Simulation summary

r²SCAN-D4//PBE0-D3(BJ) run on gas-phase reaction Sc(MeCp)3 → Sc(MeCp)2 + MeCp (remark: not checked against measurements) finished: bond dissociation enthalpy at 298 K = 280.4 kJ/mol
PBE0-D3(BJ) run on gas-phase reaction ZnCl(NH2) → ZnCl + NH2 (remark: not checked against measurements) finished: bond dissociation enthalpy at 298 K = 330.6 kJ/mol, ΔS of reaction at T = 298 K and p = 1 bar = 144 J/(mol K)